First-principles data

Calculations on amorphous ZrYHfO<sub>x</sub>N<sub>y</sub> (Zr:Y:Hf = 53:33:14, O:N = 76:24) with r²SCAN+rVV10 (remark: a learned potential made the glass) yield a mass density (ρ) of 5.858 g cm⁻³, a Young's modulus E of 129.353 GPa, an average coordination number of the cations of 5.965, a mean bond distance of 2.189 Å and an energy of formation ΔE<sub>f</sub> of -3.205 eV per atom. Calculations on amorphous Ca<sub>0.4</sub>Al<sub>0.33</sub>Si<sub>0.27</sub>O<sub>1.435</sub> with r²SCAN+rVV10 (remark: a learned potential made the glass) yield a mass density (ρ) of 2.89 g cm⁻³.